First-principles data

crystal  system  functional  remark  thermochemical threshold energy at 0 K [eV]
electron-induced heterolytic cleavage of gas-phase Sb(NH2) into the Sb cation and the NH2 anion  -  ωB97M-V//ωB97X-D3(BJ)  not checked against measurements; a ground state's spin is unsure; an atom's spin-orbit lowering may be too small  10.30
electron-capture-induced dissociation of vapor-phase B(SH) into SH and B⁻  -  B2GP-PLYP-D3(BJ)//ωB97X-D3(BJ)  not checked against measurements  3.77
NH2⁺ + GeCl(NH2) + 2e⁻ fragmentation channel of gas-phase GeCl(NH2)2 under electron impact  -  B2GP-PLYP-D3(BJ)//ωB97X-D3(BJ)  not checked against measurements  12.51
the gas-phase dissociative ionization e⁻ + TiF4(PH3) → TiF3(PH3)⁺ + F + 2 e⁻  -  r²SCAN-D4//ωB97X-D3(BJ)  not checked against measurements  12.82
electron-induced fragmentation of gas-phase AgBr into Br⁺, a neutral silver atom and 2 outgoing electrons  -  CCSD(T)//ωB97X-D3(BJ)  not checked against measurements; includes a large, rough spin-orbit shift  14.43
gas-phase dissociative electron attachment e⁻ + Ta(allyl)Cl4 → Ta(allyl)Cl3 + Cl⁻  -  B2GP-PLYP-D3(BJ)//ωB97X-D3(BJ)  not checked against measurements  -0.08
electron-induced heterolytic cleavage of gas-phase Si(NCO) into the Si cation and the NCO anion  -  B2GP-PLYP-D3(BJ)//ωB97X-D3(BJ)  not checked against measurements  9.16
dissociative attachment process e + VO2(OH) → O⁻ + VO(OH) in the gas phase  -  r²SCAN-D4//ωB97X-D3(BJ)  not checked against measurements  4.80
gas-phase dissociative electron attachment e⁻ + RuMeF → RuF + CH3⁻  -  ωB97M-V//ωB97X-D3(BJ)  not checked against measurements  2.28
process SnH2F2(g) + e⁻ → SnHF2(g) + H⁺(g) + 2e⁻  -  r²SCAN-D4//ωB97X-D3(BJ)  not checked against measurements  16.54
the gas-phase ion-pair formation e⁻ + CF3CHFCF3 → CF3CHFCF2⁺ + F⁻ + e⁻  parent molecule: 1,1,1,2,3,3,3-heptafluoropropane  B2GP-PLYP-D3(BJ)//ωB97X-D3(BJ)  not checked against measurements  10.57
the gas-phase dissociative ionization e⁻ + AlMe2(PH3) → AlMe(PH3)⁺ + CH3 + 2 e⁻  -  CCSD(T)//ωB97X-D3(BJ)  not checked against measurements  8.83
gas-phase dissociative ionization e⁻ + Me-amd → CH3NC(CH3)NCH2 + H⁺ + 2 e⁻  parent molecule: the neutral radical of the N,N'-dimethylacetamidinato ligand  ωB97M-V//ωB97X-D3(BJ)  not checked against measurements  15.18
the gas-phase dissociative ionization e⁻ + Ru(CO)4(CNMe) → Ru(CO)4 + CNMe⁺ + 2 e⁻  CNMe: methyl isocyanide  PBE0-D3(BJ)//ωB97X-D3(BJ)  not checked against measurements  12.90
the gas-phase dissociative electron attachment e⁻ + ZrCpMe2 → ZrCpMe + CH3⁻  -  CCSD(T)//ωB97X-D3(BJ)  not checked against measurements  2.93
the gas-phase ion-pair formation e⁻ + Mo(NtBu)H → MoH⁻ + NtBu⁺ (rearranged) + e⁻  -  r²SCAN-D4//ωB97X-D3(BJ)  not checked against measurements; a ground state's spin is unsure  9.48